Simulation summary

## NbMoB2 [Pmc21]
HISS results
volume: 10.6 Å³ per atom

## CoPbTi2 [F-43m]
EAM (force field) results
lowest optical phonon at the zone centre (negative if imaginary): 117.0 cm⁻¹

## Al2Ti3Zn [P4/mmm]
HSE06 results
energy of formation: -0.35 eV per atom

## CaF2-type CoSi2, +2% equibiaxial strain in (001), other strain components zero
r2SCAN results
resistivity times mean free path, ρλ (in the basal plane): 9.421 10⁻¹⁶ Ω m²
resistivity times mean free path, ρλ (along c): 9.900 10⁻¹⁶ Ω m²
energy relative to the unstrained cell: 12.63 meV/atom
mean in-plane stress, positive in tension: 7.718 GPa